Simulation summary

* a-In–Ga–Zn–O with cation ratio In:Ga:Zn = 1:2:1, O atom (bonded to 2 Ga and 1 Zn; 3.86 Å from the defect) at an O vacancy holding one H (charge -1; as H on metal; the missing O was bonded to 1 In and 2 Zn; nearest metals Zn at 1.7 Å, Zn at 1.9 Å, In at 2.3 Å, Ga at 3.3 Å and Ga at 3.7 Å): r2SCAN (remark: such values missed their lab check; a learned potential made the glass; metals trap two of the electrons, and in HSE06 such forms are almost never as stable as charge +1) ¹⁷O NMR quadrupolar coupling parameter C_Q 5.58 MHz, ηQ 0.73
* a-In–Ga–Zn–O with cation ratio In:Ga:Zn = 2:3:1, O atom (bonded to 2 Ga; 3.08 Å from the defect) at an O vacancy (charge +2; the missing O was bonded to 2 In, 1 Ga and 1 Zn; nearest metals In at 2.3 Å, Zn at 2.3 Å, In at 2.9 Å, Ga at 2.9 Å and Ga at 3.4 Å): HSE06 on r²SCAN geometries (remark: such values missed their lab check; a learned potential made the glass) ¹⁷O NMR quadrupolar coupling parameter C_Q -6.50 MHz
* a-InZnO (In:Zn = 2:1), O atom (bonded to 3 In and 1 Zn; 3.18 Å from the defect) at two interstitial H from a split H2 (charge 0; as one H on metal and a hydroxyl; the metals nearest to either H are Zn at 1.6 Å, Zn at 2.4 Å, In at 2.5 Å, Zn at 2.6 Å and In at 2.7 Å): LAK on r²SCAN geometries (remark: such values missed their lab check; a learned potential made the glass) ¹⁷O NMR quadrupolar coupling parameter C_Q 2.64 MHz
* a-GaZnO (Ga:Zn = 5:1), O atom (bonded to 3 Ga; 2.91 Å from the defect) at an O vacancy holding two H (charge 0; as two H on metals; the missing O was bonded to 3 Ga; nearest metals Ga at 1.8 Å, Ga at 2.1 Å, Ga at 2.2 Å, Ga at 3.1 Å and Zn at 3.4 Å): HSE06 on r²SCAN geometries (remark: such values missed their lab check; a learned potential made the glass) ¹⁷O NMR quadrupolar coupling parameter C_Q 4.99 MHz
* amorphous In-Ga oxide (In:Ga = 1:1), O atom (bonded to 3 In and 1 Ga; 3.41 Å from the defect) at an O vacancy holding two H (charge +2; as one H on metal and a hydroxyl; the missing O was bonded to 2 In and 2 Ga; nearest metals Ga at 2.0 Å, In at 2.3 Å, Ga at 2.3 Å, In at 3.0 Å and In at 3.3 Å): r2SCAN (remark: such values missed their lab check; a learned potential made the glass) ¹⁷O NMR quadrupolar coupling parameter C_Q 2.24 MHz, ηQ 0.64
* amorphous In-Zn oxide (In:Zn = 1:2), O atom (bonded to 2 In and 2 Zn at 1.98 to 2.22 Å), defect-free, quenched sample 6: r2SCAN (remark: such values missed their lab check; a learned potential made the glass; the sign means little, as η is near 1) ¹⁷O NMR quadrupolar coupling parameter C_Q -2.59 MHz, ηQ 0.92
* amorphous Ga-Zn oxide (Ga:Zn = 2:1), O atom (bonded to 2 Ga and 2 Zn; 3.72 Å from the defect) at an O vacancy with one H 3.5 Å away (charge -1; as H on metal; the missing O was bonded to 2 Ga and 1 Zn; the metals nearest to the vacant site are Ga at 1.3 Å, Ga at 1.8 Å, Zn at 2.1 Å, Ga at 3.2 Å and Ga at 3.5 Å): r2SCAN (remark: such values missed their lab check; a learned potential made the glass; metals trap two of the electrons) ¹⁷O NMR quadrupolar coupling parameter C_Q 5.47 MHz, ηQ 0.45
* amorphous In-Ga-Zn oxide (In:Ga:Zn = 2:1:3), O atom (bonded to 1 In and 3 Zn; 2.88 Å from the defect) at an O vacancy holding one H (charge +1; as H on metal; the missing O was bonded to 1 In, 1 Ga and 2 Zn; nearest metals Zn at 1.8 Å, Zn at 1.9 Å, In at 2.2 Å, Ga at 2.3 Å and Zn at 3.4 Å): HSE06 on r²SCAN geometries (remark: such values missed their lab check; a learned potential made the glass) ¹⁷O NMR quadrupolar coupling parameter C_Q 1.67 MHz
* a-InZnO (In:Zn = 5:1), O atom (bonded to 3 In and 1 Zn; 3.08 Å from the defect) at an O vacancy holding two H (charge 0; as two H on metals; the missing O was bonded to 3 In; nearest metals In at 1.8 Å, In at 2.2 Å, In at 2.3 Å, In at 3.1 Å and In at 3.3 Å): LAK on r²SCAN geometries (remark: such values missed their lab check; a learned potential made the glass; includes a lasting rearrangement of the glass) ¹⁷O NMR quadrupolar coupling parameter C_Q 1.42 MHz
* amorphous In-Ga-Zn oxide (In:Ga:Zn = 3:2:1), O atom (bonded to 3 In and 1 Ga at 1.87 to 2.29 Å), defect-free, quenched sample 3: r2SCAN (remark: such values missed their lab check; a learned potential made the glass) ¹⁷O NMR quadrupolar coupling parameter C_Q 2.48 MHz, ηQ 0.16
* a-In–Ga–Zn–O with cation ratio In:Ga:Zn = 5:1:3, O atom (bonded to 3 In and 1 Zn at 2.11 to 2.30 Å), sample 5, generated by quenching, no defect introduced: HSE06 on r²SCAN geometries (remark: such values missed their lab check; a learned potential made the glass) ¹⁷O NMR quadrupolar coupling parameter C_Q 3.59 MHz
* a-In–Ga–Zn–O with cation ratio In:Ga:Zn = 1:3:6, O atom (bonded to 2 Ga and 1 Zn; 2.57 Å from the defect) at an O vacancy with one H 2.5 Å away (charge -1; as H on metal; the missing O was bonded to 1 Ga and 2 Zn; the metals nearest to the vacant site are Zn at 1.3 Å, Ga at 1.7 Å, Ga at 2.8 Å, Zn at 2.9 Å and Zn at 3.4 Å): r2SCAN (remark: such values missed their lab check; a learned potential made the glass; metals trap two of the electrons, and in HSE06 such forms are almost never as stable as charge +1) ¹⁷O NMR quadrupolar coupling parameter C_Q 5.23 MHz, ηQ 0.10
* a-InGaO (In:Ga = 2:1), O atom (bonded to 3 In and 1 Ga; 2.66 Å from the defect) at interstitial H (charge -1; as H on metal; nearest metals Ga at 1.6 Å, In at 2.5 Å, In at 2.8 Å, In at 3.0 Å and Ga at 3.2 Å): LAK on r²SCAN geometries (remark: such values missed their lab check; a learned potential made the glass; usually not the lowest form at this charge) ¹⁷O NMR quadrupolar coupling parameter C_Q 1.97 MHz
* a-In–Ga–Zn–O with cation ratio In:Ga:Zn = 1:4:1, O atom (bonded to 1 In, 1 Ga and 1 Zn; 3.48 Å from the defect) at an O vacancy holding one H (charge -1; as H on metal; the missing O was bonded to 3 Ga; nearest metals Ga at 1.6 Å, Ga at 1.7 Å, Ga at 2.1 Å, Ga at 3.4 Å and Ga at 3.5 Å): LAK on r²SCAN geometries (remark: such values missed their lab check; a learned potential made the glass; metals trap two of the electrons, and in HSE06 such forms are almost never as stable as charge +1) ¹⁷O NMR quadrupolar coupling parameter C_Q 5.06 MHz
* a-In–Ga–Zn–O with cation ratio In:Ga:Zn = 1:1:2, O atom (bonded to 1 In, 1 Ga and 1 Zn; 2.91 Å from the defect) at an O vacancy holding one H (charge -1; as H on metal; the missing O was bonded to 1 In, 1 Ga and 1 Zn; nearest metals Ga at 1.7 Å, In at 2.2 Å, Zn at 2.4 Å, Zn at 3.1 Å and Zn at 3.2 Å): HSE06 on r²SCAN geometries (remark: such values missed their lab check; a learned potential made the glass; it may ionize in a larger cell; metals trap two of the electrons, and in HSE06 such forms are almost never as stable as charge +1) ¹⁷O NMR quadrupolar coupling parameter C_Q 5.78 MHz
* a-GaZnO (Ga:Zn = 1:2), O atom (bonded to 1 Ga and 3 Zn; 2.63 Å from the defect) at interstitial H (charge -1; as H on metal; nearest metals Zn at 1.7 Å, Zn at 1.7 Å, Zn at 2.6 Å, Ga at 2.7 Å and Zn at 2.7 Å): LAK on r²SCAN geometries (remark: such values missed their lab check; a learned potential made the glass; usually not the lowest form at this charge; the sign means little, as η is near 1) ¹⁷O NMR quadrupolar coupling parameter C_Q -1.93 MHz